{"formula": "trigonal SrTmInBr6", "sg": "#163", "xc": "DFT-HSE06", "remark": "4f levels left out", "calculated Eg [eV]": 3.92}